Relaxed structures from a DFT study of Ru on Te's site in free-standing monolayer 2H-MoTe2

They can include metastable forms and reference structures, such as a clean host or a free molecule. Learned potentials proposed many of the starting structures, and made any amorphous part.

A slab (Mo36RuTe71, charge +2, net moment 2 μB), relaxed in r2SCAN+rVV10:
108
Lattice="21.2375 0 0 -10.6187 18.3922 0 0 0 20" pbc="T T F"
Te 3.575 2.042 8.149
Te 17.666 2.039 8.148
Te -1.788 5.144 8.135
Te 1.786 5.141 8.148
Te -8.828 17.338 8.135
Te 8.828 17.346 8.148
Te 7.096 2.047 8.245
Te -3.552 8.185 8.247
Te 3.551 8.189 8.245
Te -7.076 14.289 8.248
Te 0 2.044 8.281
Te 10.617 2.043 8.27
Te 14.144 2.049 8.252
Te 5.306 5.107 8.271
Te 8.851 5.111 8.261
Te 12.381 5.11 8.26
Te 15.926 5.108 8.266
Te -0.001 8.17 8.276
Te 7.082 8.176 8.262
Te 10.613 8.171 8.266
Te 14.149 8.177 8.26
Te -5.312 11.238 8.268
Te -1.771 11.244 8.259
Te 1.772 11.243 8.261
Te 5.308 11.239 8.27
Te 8.845 11.233 8.261
Te 12.386 11.231 8.26
Te -3.537 14.303 8.259
Te 0 14.306 8.274
Te 3.539 14.305 8.262
Te 7.076 14.29 8.253
Te 10.617 14.304 8.265
Te -5.314 17.372 8.276
Te -1.766 17.371 8.261
Te 1.769 17.371 8.262
Te 5.311 17.372 8.277
Mo 3.454 0.04 10.007
Mo 17.77 0.041 10.016
Mo 5.289 3.021 10.031
Mo 15.96 3.03 10.034
Mo 1.883 3.131 9.952
Mo 19.341 3.152 9.952
Mo -0.007 6.037 10.007
Mo -3.497 6.123 10.029
Mo 3.491 6.136 10.031
Mo -8.836 15.368 10.03
Mo 8.835 15.373 10.034
Mo 10.63 18.237 9.952
Mo 7.086 0.02 10.052
Mo 14.155 0.02 10.056
Mo 8.842 3.071 10.062
Mo 12.391 3.07 10.062
Mo 7.084 6.134 10.057
Mo 10.619 6.13 10.065
Mo 14.151 6.133 10.055
Mo -1.792 9.196 10.051
Mo 1.79 9.193 10.052
Mo 5.31 9.188 10.062
Mo 8.848 9.197 10.065
Mo 12.381 9.192 10.064
Mo 15.924 9.187 10.06
Mo -3.539 12.262 10.062
Mo 0.001 12.252 10.063
Mo 3.538 12.266 10.065
Mo 7.084 12.262 10.063
Mo 10.617 12.255 10.056
Mo 14.148 12.263 10.06
Mo -5.321 15.309 10.052
Mo -1.778 15.333 10.063
Mo 1.778 15.332 10.065
Mo 5.324 15.315 10.057
Mo 0.003 18.389 10.064
Ru -0.022 2.03 11.197
Te 3.484 2.042 11.837
Te 17.756 2.047 11.845
Te -1.746 5.069 11.846
Te 1.741 5.063 11.837
Te 5.286 5.096 11.813
Te 15.945 5.101 11.817
Te -0.002 8.127 11.802
Te -3.538 8.156 11.849
Te -7.095 14.316 11.849
Te 10.62 14.324 11.818
Te -8.872 17.411 11.847
Te -5.351 17.393 11.803
Te 5.346 17.392 11.814
Te 8.88 17.42 11.846
Te 7.063 2.049 11.855
Te 10.616 2.045 11.857
Te 14.176 2.054 11.853
Te 8.844 5.11 11.863
Te 12.389 5.11 11.863
Te 3.536 8.159 11.855
Te 7.077 8.169 11.863
Te 10.614 8.172 11.865
Te 14.155 8.171 11.861
Te -5.314 11.237 11.854
Te -1.772 11.232 11.86
Te 1.771 11.23 11.86
Te 5.309 11.237 11.858
Te 8.85 11.24 11.863
Te 12.383 11.239 11.861
Te -3.548 14.308 11.86
Te -0.001 14.305 11.854
Te 3.548 14.31 11.863
Te 7.097 14.316 11.853
Te -1.778 17.377 11.86
Te 1.778 17.376 11.863

A slab (Mo36RuTe71, charge +2), relaxed in r2SCAN+rVV10:
108
Lattice="21.2375 0 0 -10.6187 18.3922 0 0 0 20" pbc="T T F"
Te -1.817 5.292 8.046
Te -8.718 17.24 8.054
Te 17.625 2.053 8.219
Te 8.82 17.302 8.221
Te 3.504 2.032 8.283
Te 7.065 2.048 8.333
Te 1.742 5.085 8.282
Te 12.35 5.11 8.336
Te 15.892 5.146 8.284
Te -3.567 8.244 8.278
Te 0.014 8.202 8.323
Te 3.537 8.161 8.333
Te 10.582 8.154 8.339
Te 14.124 8.182 8.31
Te -5.298 11.247 8.302
Te 8.83 11.207 8.337
Te 12.378 11.208 8.31
Te -1.747 11.272 8.304
Te 1.795 11.257 8.338
Te -7.033 14.248 8.278
Te -3.501 14.31 8.304
Te 0.035 14.326 8.341
Te 10.631 14.258 8.288
Te -5.281 17.369 8.324
Te -1.743 17.385 8.339
Te 5.328 17.381 8.322
Te 10.605 2.055 8.356
Te 14.157 2.078 8.354
Te 5.267 5.085 8.37
Te 8.814 5.1 8.356
Te 7.054 8.15 8.356
Te 5.311 11.223 8.356
Te 3.573 14.318 8.356
Te 7.106 14.286 8.352
Te 1.798 17.395 8.356
Te -0.085 1.997 8.471
Mo -1.955 3.403 9.909
Mo -10.428 18.073 9.914
Mo -0.093 6.066 10.044
Mo -3.524 6.156 10.038
Mo -8.816 15.327 10.039
Mo -7.181 18.346 10.046
Mo 7.093 0.016 10.127
Mo 10.636 0.014 10.149
Mo 14.216 0.022 10.141
Mo 17.725 0.016 10.106
Mo 1.726 3.042 10.057
Mo 5.252 3 10.13
Mo 12.379 3.083 10.147
Mo 15.994 3.128 10.09
Mo 3.453 6.115 10.13
Mo 10.593 6.125 10.147
Mo 14.142 6.141 10.11
Mo -1.788 9.222 10.088
Mo 1.791 9.202 10.126
Mo 8.83 9.178 10.147
Mo 12.362 9.182 10.121
Mo 15.906 9.208 10.099
Mo 7.089 12.246 10.147
Mo 10.62 12.242 10.11
Mo 14.157 12.236 10.099
Mo -3.525 12.27 10.105
Mo 0.014 12.27 10.127
Mo 3.559 12.27 10.149
Mo -5.297 15.299 10.089
Mo -1.756 15.336 10.127
Mo 1.803 15.347 10.146
Mo 5.358 15.365 10.141
Mo 8.928 15.351 10.092
Mo 8.818 3.061 10.154
Mo 7.048 6.114 10.156
Mo 5.291 9.172 10.154
Ru -0.827 1.577 11.015
Te 3.403 1.982 11.884
Te 7.037 2.03 11.945
Te 10.612 2.053 11.948
Te 14.213 2.093 11.905
Te 17.82 2.085 11.913
Te 1.647 5.024 11.883
Te 5.237 5.068 11.914
Te 12.383 5.125 11.937
Te -1.807 5.151 11.91
Te 15.953 5.166 11.875
Te -0.02 8.142 11.852
Te 3.506 8.145 11.945
Te -3.549 8.187 11.874
Te 10.604 8.167 11.941
Te 14.148 8.184 11.91
Te -5.303 11.244 11.9
Te -1.766 11.243 11.909
Te 1.773 11.242 11.932
Te 5.313 11.229 11.947
Te 8.859 11.227 11.937
Te 12.392 11.226 11.911
Te -7.072 14.29 11.876
Te -3.535 14.307 11.909
Te 0.017 14.315 11.926
Te 3.58 14.324 11.937
Te 7.146 14.327 11.909
Te 10.678 14.3 11.873
Te -8.832 17.316 11.908
Te -5.348 17.369 11.854
Te -1.766 17.373 11.932
Te 1.806 17.397 11.938
Te 5.358 17.398 11.942
Te 8.947 17.454 11.913
Te 8.821 5.1 11.953
Te 7.057 8.155 11.954

A slab (Mo36RuTe71, charge +2, net moment 2 μB), relaxed in r2SCAN+rVV10:
108
Lattice="21.2375 0 0 -10.6187 18.3922 0 0 0 20" pbc="T T F"
Te -1.808 5.269 8.058
Te -8.732 17.258 8.061
Te 17.657 2.045 8.232
Te 8.829 17.334 8.233
Te -0.081 1.998 8.262
Te 3.467 2.032 8.291
Te 7.051 2.049 8.324
Te 10.606 2.053 8.337
Te 14.161 2.067 8.338
Te 1.724 5.053 8.291
Te 5.261 5.081 8.344
Te 8.812 5.096 8.342
Te 12.355 5.107 8.324
Te 15.905 5.133 8.273
Te 3.53 8.148 8.323
Te 7.049 8.149 8.342
Te -3.56 8.232 8.271
Te 0.014 8.203 8.298
Te 10.588 8.157 8.32
Te 14.133 8.179 8.293
Te -5.296 11.248 8.288
Te 5.311 11.224 8.337
Te 8.83 11.212 8.325
Te 12.38 11.215 8.293
Te -1.747 11.269 8.291
Te 1.792 11.256 8.326
Te -7.039 14.259 8.271
Te -3.503 14.311 8.292
Te 0.036 14.326 8.324
Te 3.574 14.318 8.347
Te 7.1 14.296 8.337
Te 10.627 14.273 8.274
Te -5.278 17.369 8.298
Te -1.745 17.382 8.327
Te 1.798 17.394 8.347
Te 5.336 17.386 8.318
Mo -1.867 3.338 9.903
Mo -10.435 18.175 9.905
Mo -3.519 6.148 10.029
Mo -0.088 6.095 10.036
Mo -8.823 15.336 10.029
Mo -7.155 18.335 10.036
Mo 7.088 0.011 10.113
Mo 10.63 0.019 10.136
Mo 14.215 0.016 10.134
Mo 17.729 0.018 10.115
Mo 1.647 2.995 10.067
Mo 5.238 3.017 10.116
Mo 8.82 3.053 10.138
Mo 12.381 3.074 10.131
Mo 15.979 3.117 10.084
Mo 3.462 6.094 10.115
Mo 7.039 6.108 10.14
Mo 10.59 6.128 10.13
Mo 14.15 6.141 10.094
Mo -1.777 9.219 10.076
Mo 1.783 9.199 10.112
Mo 5.284 9.177 10.138
Mo 8.832 9.173 10.13
Mo 12.371 9.186 10.104
Mo 15.907 9.21 10.085
Mo 10.623 12.249 10.094
Mo 14.159 12.238 10.085
Mo -3.522 12.272 10.092
Mo 0.01 12.277 10.114
Mo 3.561 12.262 10.135
Mo 7.082 12.252 10.131
Mo -5.294 15.309 10.077
Mo -1.752 15.328 10.114
Mo 1.798 15.344 10.135
Mo 8.916 15.344 10.085
Mo 5.352 15.368 10.134
Ru -0.71 1.638 11.101
Te 3.381 1.979 11.87
Te 7.024 2.032 11.926
Te 10.612 2.054 11.937
Te 14.209 2.086 11.901
Te 17.816 2.099 11.891
Te 1.634 5.005 11.869
Te -1.788 5.136 11.887
Te 5.235 5.066 11.914
Te 8.82 5.098 11.934
Te 12.386 5.123 11.916
Te 15.956 5.157 11.866
Te -0.018 8.148 11.854
Te 3.502 8.133 11.925
Te -3.545 8.18 11.858
Te 7.054 8.155 11.934
Te 10.61 8.169 11.924
Te 14.152 8.181 11.896
Te -5.301 11.244 11.887
Te -1.766 11.242 11.897
Te 1.771 11.24 11.917
Te 5.315 11.229 11.936
Te 8.86 11.231 11.915
Te 12.392 11.231 11.896
Te -7.078 14.297 11.859
Te -3.536 14.308 11.897
Te 0.016 14.315 11.92
Te 3.577 14.319 11.926
Te 7.14 14.327 11.902
Te 10.674 14.305 11.866
Te -8.836 17.342 11.887
Te -5.342 17.368 11.854
Te -1.769 17.372 11.917
Te 1.8 17.396 11.926
Te 5.357 17.398 11.942
Te 8.955 17.444 11.891

A slab (Mo36RuTe71), relaxed in r2SCAN+rVV10:
108
Lattice="21.2375 0 0 -10.6187 18.3922 0 0 0 20" pbc="T T F"
Te -0.058 2.01 8.134
Te -1.8 5.249 8.07
Te -8.739 17.273 8.066
Te 17.677 2.033 8.247
Te 8.83 17.361 8.248
Te 3.466 2.042 8.277
Te 7.051 2.05 8.312
Te 10.607 2.051 8.333
Te 14.167 2.06 8.335
Te 1.732 5.046 8.277
Te 5.265 5.084 8.329
Te 8.816 5.099 8.332
Te 12.362 5.105 8.314
Te 15.909 5.119 8.265
Te 3.531 8.147 8.313
Te -3.551 8.223 8.259
Te 0.015 8.202 8.275
Te 7.053 8.152 8.332
Te 10.59 8.158 8.314
Te 14.14 8.177 8.287
Te -5.297 11.247 8.275
Te 5.31 11.227 8.334
Te 8.832 11.221 8.315
Te 12.381 11.223 8.287
Te -1.747 11.268 8.281
Te 1.793 11.254 8.314
Te -7.042 14.27 8.259
Te -3.503 14.31 8.28
Te 0.034 14.324 8.317
Te 3.569 14.32 8.338
Te 7.098 14.306 8.336
Te 10.618 14.285 8.264
Te -5.276 17.369 8.275
Te -1.746 17.383 8.314
Te 1.797 17.389 8.337
Te 5.336 17.387 8.334
Mo -1.798 3.268 9.901
Mo -10.45 18.265 9.9
Mo 1.595 2.965 10.029
Mo -3.535 6.148 10.016
Mo -0.062 6.11 10.016
Mo -8.832 15.323 10.015
Mo -7.128 18.348 10.015
Mo 7.083 0.006 10.095
Mo 10.631 0.009 10.124
Mo 14.196 0.014 10.131
Mo 17.726 0.019 10.136
Mo 5.242 3.026 10.098
Mo 8.818 3.059 10.124
Mo 12.385 3.075 10.121
Mo 15.982 3.106 10.08
Mo 3.471 6.092 10.099
Mo 7.041 6.109 10.126
Mo 10.598 6.124 10.117
Mo 14.154 6.136 10.082
Mo -5.319 9.21 10.07
Mo -1.769 9.218 10.06
Mo 1.776 9.196 10.095
Mo 5.288 9.174 10.124
Mo 8.833 9.183 10.117
Mo 12.373 9.188 10.09
Mo -7.072 12.247 10.07
Mo -3.526 12.269 10.077
Mo 0.013 12.271 10.1
Mo 3.554 12.269 10.124
Mo 7.086 12.255 10.121
Mo 10.621 12.257 10.083
Mo -5.29 15.317 10.06
Mo -1.755 15.333 10.1
Mo 1.795 15.342 10.126
Mo 5.34 15.355 10.131
Mo 8.913 15.356 10.08
Ru -0.731 1.617 11.165
Te 3.367 1.988 11.836
Te 1.635 4.986 11.838
Te -1.773 5.121 11.843
Te -0.016 8.145 11.839
Te -3.536 8.175 11.84
Te -7.077 14.308 11.84
Te -8.838 17.362 11.844
Te -5.342 17.371 11.839
Te 7.021 2.031 11.904
Te 10.61 2.052 11.915
Te 14.207 2.085 11.893
Te 17.801 2.097 11.91
Te 5.236 5.067 11.897
Te 8.821 5.1 11.917
Te 12.392 5.123 11.902
Te 15.959 5.151 11.858
Te 3.5 8.13 11.904
Te 7.057 8.156 11.917
Te 10.612 8.171 11.904
Te 14.16 8.182 11.875
Te -5.302 11.244 11.87
Te -1.767 11.24 11.877
Te 1.77 11.234 11.9
Te 5.312 11.229 11.916
Te 8.863 11.238 11.902
Te 12.395 11.238 11.875
Te -3.538 14.307 11.877
Te 0.009 14.31 11.901
Te 3.566 14.314 11.92
Te 7.14 14.329 11.893
Te 10.671 14.313 11.859
Te -1.775 17.373 11.9
Te 1.79 17.389 11.92
Te 5.339 17.389 11.934
Te 8.944 17.437 11.91

A slab (Mo36RuTe71, net moment 2 μB), relaxed in r2SCAN+rVV10:
108
Lattice="21.2375 0 0 -10.6187 18.3922 0 0 0 20" pbc="T T F"
Te -1.807 5.282 8.072
Te -8.718 17.252 8.071
Te 17.653 2.052 8.239
Te -3.554 8.252 8.25
Te -7.019 14.254 8.249
Te 8.834 17.328 8.239
Te -0.09 1.992 8.272
Te 3.466 2.038 8.284
Te 7.05 2.047 8.321
Te 10.604 2.051 8.348
Te 14.152 2.057 8.329
Te 1.728 5.049 8.284
Te 5.258 5.08 8.349
Te 8.811 5.097 8.337
Te 12.359 5.104 8.318
Te 15.911 5.125 8.294
Te 3.528 8.148 8.321
Te 7.05 8.147 8.336
Te 0.014 8.208 8.297
Te 10.588 8.157 8.324
Te 14.139 8.18 8.286
Te 5.307 11.223 8.347
Te 8.829 11.217 8.318
Te 12.384 11.219 8.285
Te -5.291 11.25 8.285
Te -1.741 11.275 8.285
Te 1.794 11.256 8.32
Te -3.494 14.312 8.285
Te 0.037 14.327 8.329
Te 3.569 14.32 8.344
Te 7.087 14.293 8.328
Te 10.624 14.283 8.293
Te -5.273 17.367 8.297
Te -1.743 17.383 8.32
Te 1.797 17.389 8.345
Te 5.337 17.387 8.342
Mo -1.866 3.337 9.909
Mo -10.431 18.173 9.908
Mo -0.068 6.101 10.03
Mo -3.512 6.201 10.022
Mo -8.774 15.316 10.021
Mo -7.139 18.348 10.03
Mo 7.094 0.008 10.107
Mo 10.631 0.003 10.134
Mo 14.191 0.023 10.136
Mo 17.74 0.025 10.117
Mo 1.645 2.994 10.062
Mo 5.24 3.01 10.112
Mo 8.811 3.062 10.134
Mo 12.388 3.076 10.129
Mo 15.954 3.079 10.087
Mo 3.456 6.099 10.112
Mo 7.043 6.11 10.135
Mo 10.594 6.117 10.123
Mo 14.139 6.15 10.087
Mo -1.784 9.232 10.068
Mo 1.784 9.206 10.107
Mo 5.287 9.165 10.133
Mo 8.824 9.182 10.122
Mo 12.38 9.191 10.093
Mo 15.918 9.208 10.074
Mo 10.625 12.236 10.086
Mo 14.164 12.247 10.074
Mo -3.516 12.275 10.084
Mo 0.016 12.27 10.109
Mo 3.548 12.27 10.133
Mo 7.088 12.257 10.128
Mo -5.286 15.297 10.068
Mo -1.754 15.337 10.109
Mo 1.801 15.345 10.135
Mo 5.346 15.344 10.136
Mo 8.873 15.343 10.086
Ru -0.725 1.625 11.103
Te 15.959 5.157 11.837
Te -0.02 8.154 11.84
Te 10.676 14.308 11.836
Te -5.337 17.363 11.84
Te 3.377 1.979 11.865
Te 7.024 2.029 11.918
Te 10.608 2.053 11.92
Te 14.194 2.079 11.913
Te 17.809 2.113 11.888
Te 1.633 5.001 11.865
Te 5.233 5.065 11.9
Te 8.82 5.1 11.928
Te 12.39 5.125 11.91
Te -1.794 5.164 11.863
Te 3.499 8.134 11.918
Te -3.543 8.201 11.861
Te 7.057 8.154 11.928
Te 10.612 8.171 11.902
Te 14.158 8.186 11.884
Te -5.299 11.246 11.869
Te -1.764 11.247 11.889
Te 1.771 11.239 11.914
Te 5.312 11.226 11.919
Te 8.863 11.234 11.909
Te 12.398 11.234 11.883
Te -7.058 14.289 11.861
Te -3.531 14.307 11.889
Te 0.014 14.313 11.908
Te 3.57 14.317 11.928
Te 7.128 14.319 11.912
Te -8.813 17.322 11.863
Te -1.771 17.372 11.915
Te 1.795 17.391 11.929
Te 5.359 17.399 11.925
Te 8.964 17.432 11.887

A slab (Mo36RuTe71, net moment 4 μB), relaxed in r2SCAN+rVV10:
108
Lattice="21.2375 0 0 -10.6187 18.3922 0 0 0 20" pbc="T T F"
Te 3.643 2.014 8.118
Te 17.593 2.014 8.117
Te 7.127 2.03 8.242
Te 14.109 2.03 8.241
Te -1.779 5.16 8.18
Te 1.779 5.16 8.181
Te -8.849 17.372 8.204
Te 8.848 17.372 8.204
Te 10.618 2.034 8.279
Te 0 2.099 8.313
Te 5.318 5.104 8.281
Te 8.857 5.112 8.269
Te 12.38 5.112 8.269
Te 15.919 5.104 8.28
Te -3.552 8.187 8.27
Te 0 8.186 8.286
Te 3.551 8.186 8.271
Te 7.084 8.183 8.279
Te 10.618 8.185 8.293
Te 14.152 8.184 8.278
Te -5.315 11.245 8.299
Te -1.773 11.238 8.283
Te 1.772 11.238 8.283
Te 5.315 11.245 8.299
Te 8.852 11.249 8.287
Te 12.385 11.249 8.286
Te -7.081 14.303 8.272
Te -3.537 14.295 8.277
Te -0.001 14.293 8.293
Te 3.536 14.295 8.277
Te 7.08 14.303 8.272
Te 10.618 14.324 8.303
Te -5.3 17.359 8.289
Te -1.761 17.353 8.266
Te 1.76 17.353 8.266
Te 5.299 17.359 8.288
Mo 2.006 3.102 9.931
Mo 19.229 3.103 9.929
Mo 3.5 0.046 10.021
Mo 17.737 0.045 10.02
Mo 5.335 3.004 10.028
Mo 15.901 3.003 10.026
Mo -3.513 6.131 10.044
Mo 0 6.101 10.036
Mo 3.513 6.131 10.045
Mo 10.618 18.348 10.011
Mo 7.108 0.01 10.058
Mo 14.128 0.01 10.057
Mo 8.85 3.067 10.065
Mo 12.387 3.067 10.065
Mo 7.096 6.135 10.064
Mo 10.618 6.126 10.073
Mo 14.141 6.135 10.063
Mo -1.784 9.194 10.074
Mo 1.783 9.194 10.074
Mo 5.313 9.188 10.08
Mo 8.843 9.207 10.083
Mo 12.394 9.207 10.082
Mo 15.923 9.188 10.079
Mo 0 12.244 10.083
Mo -3.532 12.264 10.083
Mo 3.532 12.264 10.084
Mo 7.092 12.277 10.085
Mo 10.618 12.265 10.083
Mo 14.144 12.278 10.084
Mo -5.312 15.304 10.071
Mo -1.778 15.325 10.077
Mo 1.777 15.325 10.077
Mo 5.31 15.304 10.07
Mo -8.825 15.374 10.062
Mo 8.824 15.374 10.062
Mo 0 18.372 10.069
Ru -0.001 2.252 11.156
Te -1.753 5.041 11.829
Te 1.752 5.041 11.83
Te 5.303 5.079 11.812
Te 15.934 5.078 11.81
Te -0.001 8.144 11.841
Te 10.618 14.347 11.843
Te -5.33 17.39 11.814
Te 5.329 17.39 11.813
Te 3.544 2.036 11.853
Te 7.088 2.039 11.861
Te 10.619 2.037 11.855
Te 14.149 2.039 11.86
Te 17.692 2.036 11.852
Te 8.849 5.106 11.868
Te 12.388 5.106 11.867
Te -3.54 8.149 11.866
Te 3.539 8.149 11.867
Te 7.08 8.166 11.875
Te 10.619 8.175 11.867
Te 14.157 8.166 11.874
Te -5.314 11.24 11.868
Te -1.772 11.227 11.879
Te 1.771 11.228 11.879
Te 5.313 11.241 11.869
Te 8.852 11.25 11.883
Te 12.385 11.249 11.883
Te -7.089 14.328 11.876
Te -3.543 14.307 11.878
Te 0 14.3 11.865
Te 3.542 14.307 11.878
Te 7.088 14.328 11.876
Te -1.772 17.367 11.87
Te 1.771 17.367 11.87
Te -8.869 17.452 11.854
Te 8.867 17.452 11.853

A slab (Mo36RuTe71, net moment 2 μB), relaxed in r2SCAN+rVV10:
108
Lattice="21.2375 0 0 -10.6187 18.3922 0 0 0 20" pbc="T T F"
Te -0.001 2.043 8.135
Te 3.555 2.049 8.169
Te 17.68 2.047 8.167
Te -1.782 5.124 8.165
Te 1.78 5.122 8.168
Te -8.838 17.352 8.162
Te 8.841 17.353 8.163
Te 7.085 2.046 8.255
Te 10.618 2.045 8.282
Te 14.15 2.046 8.254
Te 5.307 5.109 8.269
Te 8.849 5.111 8.271
Te 12.386 5.11 8.27
Te 15.928 5.108 8.269
Te -3.545 8.18 8.254
Te 0 8.173 8.267
Te 3.544 8.179 8.255
Te 7.08 8.176 8.27
Te 10.618 8.175 8.284
Te 14.157 8.176 8.27
Te -5.309 11.24 8.281
Te -1.77 11.242 8.265
Te 1.771 11.242 8.265
Te 5.31 11.24 8.282
Te 8.849 11.239 8.27
Te 12.39 11.239 8.27
Te -7.075 14.298 8.254
Te -3.536 14.303 8.265
Te 0.001 14.305 8.28
Te 3.539 14.304 8.265
Te 7.077 14.299 8.254
Te 10.62 14.308 8.268
Te -5.308 17.372 8.267
Te -1.767 17.371 8.266
Te 1.767 17.371 8.266
Te 5.31 17.372 8.267
Mo 19.453 3.076 9.946
Mo 10.62 18.371 9.941
Mo 3.488 0.031 10.005
Mo 17.752 0.031 10.005
Mo 5.287 3.04 10.034
Mo 15.949 3.038 10.034
Mo 1.779 3.073 9.95
Mo -3.506 6.125 10.033
Mo -0.001 6.07 10.005
Mo 3.505 6.125 10.034
Mo -8.834 15.36 10.032
Mo 8.837 15.36 10.032
Mo 7.084 0.013 10.055
Mo 14.154 0.014 10.054
Mo 8.835 3.07 10.067
Mo 12.4 3.07 10.066
Mo 7.082 6.134 10.062
Mo 10.618 6.124 10.071
Mo 14.154 6.134 10.062
Mo -1.782 9.193 10.054
Mo 1.782 9.193 10.054
Mo 5.306 9.184 10.066
Mo 8.842 9.201 10.071
Mo 12.395 9.201 10.071
Mo 15.931 9.184 10.066
Mo -3.531 12.266 10.067
Mo 0.001 12.25 10.066
Mo 3.533 12.266 10.067
Mo 7.089 12.272 10.066
Mo 10.62 12.258 10.061
Mo 14.15 12.271 10.066
Mo -5.316 15.318 10.054
Mo -1.778 15.333 10.066
Mo 1.78 15.333 10.066
Mo 5.319 15.318 10.054
Mo 0 18.385 10.067
Ru -0.007 2.03 11.382
Te 3.457 2.046 11.821
Te 17.78 2.046 11.821
Te -1.731 5.038 11.82
Te 1.729 5.038 11.821
Te 5.284 5.096 11.824
Te 15.952 5.095 11.823
Te 0 8.127 11.812
Te 10.62 14.335 11.821
Te -8.89 17.441 11.819
Te -5.349 17.394 11.812
Te 5.35 17.395 11.811
Te 8.892 17.441 11.82
Te 7.051 2.048 11.853
Te 10.618 2.045 11.853
Te 14.185 2.048 11.853
Te 8.841 5.108 11.865
Te 12.395 5.108 11.865
Te -3.529 8.149 11.852
Te 3.528 8.149 11.852
Te 7.074 8.17 11.865
Te 10.618 8.176 11.86
Te 14.163 8.17 11.865
Te -5.309 11.24 11.853
Te -1.768 11.228 11.86
Te 1.77 11.228 11.86
Te 5.311 11.24 11.853
Te 8.852 11.248 11.865
Te 12.387 11.248 11.864
Te -7.094 14.328 11.851
Te -3.548 14.311 11.86
Te 0.001 14.305 11.852
Te 3.55 14.312 11.86
Te 7.097 14.329 11.852
Te -1.779 17.376 11.86
Te 1.78 17.376 11.86

A slab (Mo36RuTe71, charge +1, net moment 1 μB), relaxed in r2SCAN+rVV10:
108
Lattice="21.2375 0 0 -10.6187 18.3922 0 0 0 20" pbc="T T F"
Te -1.807 5.269 8.066
Te -8.728 17.258 8.064
Te 17.66 2.046 8.236
Te 8.831 17.337 8.236
Te -0.078 1.998 8.259
Te 3.47 2.035 8.291
Te 7.055 2.049 8.322
Te 10.605 2.053 8.342
Te 14.161 2.069 8.339
Te 1.728 5.054 8.292
Te 5.262 5.082 8.347
Te 8.813 5.099 8.34
Te 12.357 5.107 8.323
Te 15.904 5.132 8.274
Te 7.052 8.149 8.341
Te -3.556 8.233 8.271
Te 0.015 8.205 8.297
Te 3.532 8.151 8.323
Te 10.587 8.156 8.322
Te 14.134 8.181 8.295
Te -5.296 11.248 8.287
Te 5.311 11.224 8.342
Te 8.832 11.213 8.323
Te 12.382 11.216 8.295
Te -1.745 11.271 8.292
Te 1.795 11.256 8.326
Te -7.037 14.261 8.271
Te -3.501 14.311 8.292
Te 0.036 14.326 8.327
Te 3.574 14.32 8.345
Te 7.103 14.296 8.34
Te 10.627 14.272 8.274
Te -5.275 17.369 8.297
Te -1.743 17.384 8.325
Te 1.8 17.393 8.345
Te 5.335 17.386 8.326
Mo -1.86 3.332 9.907
Mo -10.43 18.178 9.905
Mo -3.525 6.149 10.028
Mo -0.08 6.098 10.035
Mo -8.826 15.331 10.028
Mo -7.148 18.339 10.035
Mo 7.088 0.01 10.11
Mo 10.636 0.013 10.134
Mo 14.21 0.021 10.134
Mo 17.732 0.02 10.116
Mo 1.645 2.993 10.064
Mo 5.243 3.013 10.113
Mo 8.818 3.06 10.136
Mo 12.383 3.078 10.13
Mo 15.98 3.116 10.085
Mo 3.462 6.1 10.114
Mo 7.042 6.109 10.139
Mo 10.595 6.124 10.128
Mo 14.15 6.141 10.093
Mo -1.774 9.222 10.075
Mo 1.783 9.199 10.11
Mo 5.289 9.172 10.136
Mo 8.831 9.179 10.128
Mo 12.369 9.185 10.102
Mo 15.912 9.21 10.083
Mo 10.623 12.25 10.093
Mo 14.162 12.241 10.083
Mo -3.525 12.27 10.09
Mo 0.015 12.273 10.112
Mo 3.559 12.27 10.134
Mo 7.087 12.251 10.131
Mo -5.289 15.311 10.074
Mo -1.752 15.334 10.112
Mo 1.802 15.345 10.134
Mo 8.92 15.348 10.085
Mo 5.354 15.362 10.134
Ru -0.707 1.632 11.103
Te 3.385 1.981 11.865
Te 7.028 2.031 11.922
Te 10.611 2.054 11.928
Te 14.207 2.088 11.9
Te 17.817 2.101 11.89
Te 1.638 5.006 11.865
Te -1.786 5.14 11.88
Te 5.235 5.066 11.906
Te 8.82 5.1 11.932
Te 12.388 5.124 11.914
Te 15.954 5.158 11.865
Te 3.503 8.136 11.922
Te -3.542 8.182 11.855
Te -0.017 8.15 11.851
Te 7.057 8.154 11.932
Te 10.609 8.169 11.918
Te 14.154 8.183 11.89
Te -5.301 11.244 11.884
Te -1.765 11.244 11.893
Te 1.774 11.24 11.913
Te 5.314 11.228 11.929
Te 8.862 11.232 11.915
Te 12.394 11.231 11.89
Te -7.074 14.3 11.855
Te -3.533 14.307 11.892
Te 0.016 14.314 11.913
Te 3.576 14.32 11.926
Te 7.143 14.326 11.9
Te 10.675 14.304 11.866
Te -8.83 17.341 11.88
Te -5.339 17.368 11.851
Te -1.768 17.374 11.914
Te 1.801 17.395 11.925
Te 5.355 17.397 11.936
Te 8.957 17.446 11.89
